First-principles data

| crystal | space group | system | functional | remark | effective mass of electrons [m0] | experiment |
|---|---|---|---|---|---|---|
| AgScS2 | P3m1, #156 | - | r²SCAN+rVV10 | - | 0.88 | - |
| TeSeO4 | Ima2, #46 | (100) in-plane biaxial strain of -3% | PBEsol | - | 0.42 | - |
| C8H8N2S2 | C2/c, #15 | under 3 GPa pressure | r²SCAN+D3(BJ) | - | 1.21 | - |
| Cd2Zn2Se3Te | C2 | -0.5% biaxial strain in the (001) plane | HSE06 | - | 0.11 | - |
| ordered In0.4Ga0.6P | Imm2, #44 | +1.6% biaxial (100) strain at constant perpendicular cell length | r2SCAN | - | 0.09 | - |
| CsRbAgP | P21/m, #11 | - | rSCAN | doubtful | 0.46 | - |
| ordered In0.2Ga0.8N | Cm, #8 | under 1.5 GPa pressure | r²SCAN+rVV10 | - | 0.14 | - |
| Fr2NiF6 | Fm-3m, #225 | (001) in-plane biaxial strain of +1.5% | PBEsol | doubtful | 5.35 | - |
| CCl3F | Pnma, #62 | - | HSE06+D3(BJ) | doubtful | 3.56 | - |
| ilmenite-type ZnSiO3 | R-3, #148 | (10-10) in-plane biaxial strain of +2% | r2SCAN | - | 0.35 | - |
| Pb7SSe4Te2 | R-3m | +1.6% uniaxial strain along [11-20] | PBEsol | doubtful: the gap is so narrow that the bands may be inverted | 0.12 | - |
| InYAl2N4 | P3m1, #156 | - | mBJ | - | 0.35 | - |
| PdSe2Br6 | P-1, #2 | - | r²SCAN+D3(BJ) | - | 1.39 | - |
| Fe2As2N3Br3 | P1, #1 | using the Fe2P2N3Br3 cell parameters | HSE06 | - | 0.84 | - |
| keatite (SiO2) | - | - | r2SCAN | - | 0.53 | SiO2 (amorphous): electron mass = 0.5 m_e (film, tunnelling effective mass, thermally grown thin oxide, Fowler-Nordheim tunnelling) |
| Be3ZnTe3S | Imm2 | Cm order with 42% unlike pairs | PBEsol | - | 0.30 | - |
| C8H14O4 | P1, #1 | under 2 GPa pressure | SOGGA11 | doubtful | 9.25 | - |
| Ga4AlBN6 | R3, #146 | - | r2SCAN | - | 0.26 | - |
| BaLaNO | R3m | -2.4% biaxial strain in the (0001) plane | PBEsol | - | 0.69 | - |
| LiCd2GaS4 | I-4, #82 | - | GLLB-SC | - | 0.25 | - |
| GaBN2 | Aem2, #39 | under 4 GPa pressure | rev-vdW-DF2 | doubtful | 0.80 | - |
| LiLu2NbO6 | P21/c, #14 | - | HISS+SOC | - | 1.30 | - |
| pyrite PtN2 | - | +1.6% biaxial (001) strain at constant perpendicular cell length | r2SCAN | - | 0.48 | - |
| GaAl2B2P5 | R3m, #160 | - | r²SCAN+D3(BJ) | - | 0.39 | - |
| CH8N4O4S | P-1, #2 | - | r²SCAN+D3(BJ) | doubtful | 5.60 | - |
| Ca3SeO6 | R-3, #148 | - | HSE12s | - | 0.58 | - |
| SrAg2S2 | I41/amd, #141 | under uniaxial strain of -0.75% in the [100] direction | r2SCAN | doubtful: the result may have an error that comes from the set-up or the analysis | 0.34 | - |
| SiS2 | I4/mcm, #140 | - | rev-vdW-DF2 | - | 0.76 | - |
| LaHfSbO6 | P312, #149 | - | mTASK | doubtful: the run may have ended in a false, metastable or unconverged electronic or spin state | 0.77 | - |
| hexagonal WO3 | P6/mmm, #191 | (11-20) in-plane biaxial strain of -1% | LDA | - | 0.22 | unstrained WO3 (P21/c): electron mass = 0.9 m_e (298 K, approximate value) |
| HfPt2S6 | P-31m, #162 | - | r²SCAN+D3(BJ) | - | 1.01 | - |
| HfZr3O8 | R-3m | - | LMBJ | - | 1.30 | - |